Computed values

| compound | symmetry | functional | formation energy [eV/atom] |
|---|---|---|---|
| Ba3BeO4 (barium beryllium oxide) | R-3c, #167 | r2SCAN | -2.86 |
| PaV31C31H | C2/m, #12 | r2SCAN | -0.51 |
| Ir3Cd2P (iridium cadmium phosphide) | P4_132, #213 | r2SCAN | -0.16 |
| Ca2MgTe3 (calcium magnesium telluride) | C2/m, #12 | r2SCAN+rVV10 | -1.59 |